Simulation summary

β-Si3N4(0001) with 6.0 F and 6.0 NH per nm², etch step (*N)2(*NH)SiF + COF2(g) → (*N)2SiF2 + *NH(COF) (COF2 breaking the Si-N back bond (to *NH)), 1.50 nm² cell / r2SCAN+rVV10 (remark: one edge is a state of the slab's back) / pre-reaction highest occupied energy level of the slab with respect to vacuum: -6.26 eV / vacuum-aligned LUMO level of the starting slab: -1.67 eV
OH-functionalized amorphous SiO2 (4.1 groups/nm²), reaction O-H* + O-SiMe(OMe)2* → (O)2SiMe(OMe)* + MeOH (later ligand exchange; following O-H* + SiMe(OMe)3 → O-SiMe(OMe)2* + MeOH; the grafted Si is bonded to one O of the surface), in-plane supercell area of 1.45 nm² / r2SCAN+rVV10 (remark: one patch of a glass that a learned potential made) / E_HOMO (slab, vs. vacuum, after reaction, any gas product removed): -7.78 eV / slab ε_LUMO referenced to the vacuum level (after the step, any evolved gas removed): -1.45 eV / difference in surface-normal dipole per cell, reacted surface without any gaseous product minus the step's starting surface (positive towards the vacuum): -0.14 e Å
(110)-oriented germanium in which every top surface atom carries one H atom, etch step Br2(g) → Br (on a further Ge) + Br (on the site's own Ge), with the surface's Ge-Ge and Ge-Ge parted, and Ge-H formed (the first reaction of Br2 near the Ge-Ge chain bond of (*Ge)(*GeH)2GeH), simulation cell of 1.36 nm² / r2SCAN+rVV10 (remark: its k-points omit Γ, so the gap may be too wide) / pre-reaction highest occupied energy level of the slab with respect to vacuum: -4.97 eV / vacuum-aligned LUMO level of the starting slab: -2.84 eV
Si(100)-2×1 slab with the dangling bond of every dimer atom saturated by one H, reaction Si-H* + InMe2(dmp) → Si-InMe(dmp)* + CH4 (ligand exchange on a hydrogen-ended surface; dmp = 3-dimethylaminopropyl), in-plane supercell area of 1.18 nm² / r2SCAN+rVV10 (remark: its k-points omit Γ, so the gap may be too wide) / vacuum-aligned highest occupied eigenvalue of the initial slab: -5.26 eV / E_LUMO − E_vac of the slab before reaction: -3.56 eV / E_HOMO (slab, vs. vacuum, after reaction, any gas product removed): -4.37 eV
Si0.5Ge0.5(100)-2×1 with one H saturating the dangling bond of each dimer atom, etch step H2O2(g) → H2O (near the surface, with no covalent bond to it) + O (on a further Ge and a further Si), with the surface's Ge-Si parted (the first reaction of H2O2 near the Si-Ge dimer bond of (*GeH)(*Si)2SiH), near the site: one Ge that starts bonded to H at 1.54, Si at 2.40, Si at 2.46 and Ge at 2.44 Å, 1.22 nm² cell / r2SCAN+rVV10 (remark: its k-points omit Γ, so the gap may be too wide; one random arrangement of the alloy) / pre-reaction highest occupied energy level of the slab with respect to vacuum: -5.06 eV / vacuum-aligned LUMO level of the starting slab: -3.38 eV
clean rutile-type GeO2(110), etch step CH2F2(g) → CH2F (on 1 O) + F (on 1 Ge) (CH2F2 breaking its C-F bond), simulation cell of 1.07 nm² / r2SCAN+rVV10 (remark: sensitive to the slab's thickness) / pre-reaction highest occupied energy level of the slab with respect to vacuum: -8.28 eV / vacuum-aligned LUMO level of the starting slab: -6.02 eV / change Δp in the outward component of the cell's electric dipole moment from the starting surface to the activated complex: 0.53 e Å